First-principles data

[RPBE] C interstitial at the Σ3 [1-10](111) symmetrical tilt boundary of bcc Mo, boundary decorated with one C atom per 0.17 nm², elongated along its normal at 0 K with the cross-section held fixed, bicrystal cell of 30 sites, smallest width 4.5 Å, interboundary distance 14 Å (remark: not checked against measurements): last normal stress before it first gives way = 29.9 GPa